DFT results

[PET-OMat-S (machine-learned potential)] Sn3PbS8 [#148]: volume = 27.1 Å³ per atom
[LDA] WSe3 [#74]: density of states within about 0.4 eV of the Fermi level = 0.540 states/eV per atom
[HSE06] RbKAgP [#11]: mean distance from P to its 2 nearest neighbours = 2.453 Å
[r2SCAN] Ca2AgIn [#123]: formation energy = -0.42 eV per atom